DFT results

MoC(10$\bar{1}$0)/NiAl(110) interface by r2SCAN+rVV10 => work of separation 3.98 J/m², work of adhesion (at most twice the metal's surface energy) 3.98 J/m², contact angle 7 degrees, spacing 1.58 Å
P63/mmc WSe2(0001) on Pm-3m KMgH3(100) by r2SCAN+rVV10 => work of separation 0.21 J/m², shortest distance across 3.24 Å, interface dipole 0.56 eV
Pb(111) on HfO2(111) (baddeleyite structure) by r2SCAN+rVV10 (remark: this method failed a lab check: a work of adhesion's change between two substrates) => work of separation 0.44 J/m², work of adhesion (at most twice the metal's surface energy) 0.44 J/m², contact angle 93 degrees
Fm-3m Pb(111) on P4/mmm TiAlN2(001) [rock salt (100)] by r2SCAN+rVV10 => work of separation 1.23 J/m², shortest distance across 2.92 Å, contact potential 2.18 eV
Co(0001) on ZnO(10−10) (wurtzite structure) by r2SCAN+rVV10 (remark: this method failed a lab check: a work of adhesion's change between two substrates) => work of separation 1.79 J/m², work of adhesion (at most twice the metal's surface energy) 1.79 J/m², contact angle 107 degrees
P6$_{3}$/mmc Zn(0001) covered by Pm$\bar{3}$m ScRh$_{3}$(111) by r2SCAN+rVV10 => work of separation 3.29 J/m², shortest distance across 2.58 Å, contact potential 0.14 eV
C2/m TaTe$_{2}$(20$\bar{1}$) covered by Fm$\bar{3}$m HfC(100) by r2SCAN+rVV10 => work of separation 0.74 J/m², shortest distance across 2.94 Å, contact potential -0.83 eV
Pnma Ni2Si(001) on I4/mmm NbPd3(112) by r2SCAN+rVV10 => work of separation 3.94 J/m², shortest distance across 2.33 Å, contact potential 0.10 eV
Pca2$_{1}$ ZrO$_{2}$(100) covered by P6$_{3}$/m Nb$_{3}$Se$_{4}$(10$\bar{1}$0) by r2SCAN+rVV10 (remark: this method failed a lab check: work of separation) => work of separation 1.13 J/m²
Pm$\bar{3}$m LuPd(110) covered by I4/mmm ZrAl$_{3}$(001) by r2SCAN+rVV10 => work of separation 2.60 J/m², shortest distance across 2.55 Å, contact potential 0.70 eV
C2/c SrGa$_{4}$O$_{7}$(110) covered by Fm$\bar{3}$m GeTe(111) by r2SCAN+rVV10 => work of separation 0.95 J/m², shortest distance across 1.85 Å, interface dipole 1.06 eV
Ia$\bar{3}$ Mg$_{3}$P$_{2}$(100) covered by I$\bar{4}$2m Ag$_{2}$ZnSnS$_{4}$(001) by r2SCAN+rVV10 => work of separation 0.81 J/m², shortest distance across 2.40 Å, interface dipole 0.98 eV
Fm$\bar{3}$m RbBr(100) covered by Fd$\bar{3}$m ScNi$_{2}$(100) by r2SCAN+rVV10 (remark: this method failed a lab check: work of separation) => work of separation 0.89 J/m²
P6/mmm TaB$_{2}$(10$\bar{1}$2) covered by Ccce AuSn$_{4}$(001) by r2SCAN+rVV10 => work of separation 2.53 J/m², shortest distance across 2.85 Å, contact potential 0.08 eV
Ga-ended Ti$_{2}$GaC(0001)/Ru(0001) interface by r2SCAN+rVV10 (remark: this method failed its lab check) => work of separation 4.45 J/m², work of adhesion (at most twice the metal's surface energy) 4.45 J/m², contact angle 68 degrees
P$\bar{3}$m1 Rb$_{2}$PtC$_{2}$(10$\bar{1}$0) covered by I$\bar{4}$2d CdSnAs$_{2}$(100) by r2SCAN+rVV10 => work of separation 0.25 J/m², shortest distance across 3.47 Å, interface dipole 2.22 eV
P2$_{1}$/m MoTe$_{2}$(001) covered by P6/mmm YCu$_{5}$(10$\bar{1}$0) by r2SCAN+rVV10 => work of separation 1.43 J/m², shortest distance across 2.52 Å, contact potential -1.29 eV
WC-ended W$_{2}$C(110)/Ga(010) interface by r2SCAN+rVV10 => work of separation 3.00 J/m², work of adhesion (at most twice the metal's surface energy) 2.64 J/m², contact angle 0 degrees, spacing 1.22 Å
Pnma YAlO$_{3}$(100) covered by P$\bar{6}$m2 NbN(10$\bar{1}$0) by r2SCAN+rVV10 (remark: this method failed a lab check: work of separation) => work of separation 1.28 J/m²
Ga(010) on HfN(110) (rock salt structure) by r2SCAN+rVV10 => work of separation 2.72 J/m², work of adhesion (at most twice the metal's surface energy) 2.64 J/m², contact angle 0 degrees, spacing 2.18 Å
P$\bar{4}$m2 CdZnTe$_{2}$(100) [zincblende (110)] covered by P6$_{3}$/mmc Ru(10$\bar{1}$0) by r2SCAN+rVV10 (remark: this method failed a lab check: work of separation) => work of separation 2.16 J/m²
C2/c Y$_{2}$GeO$_{5}$(20$\bar{1}$) covered by I4/mcm CuAl$_{2}$(211) by r2SCAN+rVV10 (remark: this method failed a lab check: work of separation) => work of separation 1.19 J/m²
I4$_{1}$/amd TbPO$_{4}$(110) covered by C2/c LaNbO$_{4}$(010) by r2SCAN+rVV10 => work of separation 1.15 J/m², shortest distance across 2.23 Å, interface dipole -0.93 eV
Pmc2$_{1}$ ScAlN$_{2}$(100) [wurtzite (11-20)] covered by P6$_{3}$/mmc AgAlO$_{2}$(11$\bar{2}$0) by r2SCAN+rVV10 => work of separation 2.24 J/m², shortest distance across 1.95 Å, interface dipole 1.46 eV